Calculated properties

## pristine cobalt (0001) substrate, surface Co atom (bonded to H and 9 Co, and to O of the adsorbate; 0.1 Å above the adsorbate-free surface's top heavy atom) beside the adsorbed product of the step OH* → O* + H* (earlier: OH is adsorbed alone), 1.19 nm⁻² coverage
r2SCAN ΔSCF on r2SCAN+rVV10 geometries results
remark: the product may have lower forms; about the mean of a spin-split line
core-level Co 2p3/2 binding-energy shift (relative to the substrate's own line): 0.01 eV
initial-state part of the Co 2p3/2 shift (relative to the substrate's own line): 0.00 eV
final-state (screening) part of the Co 2p3/2 shift (relative to the substrate's own line): 0.01 eV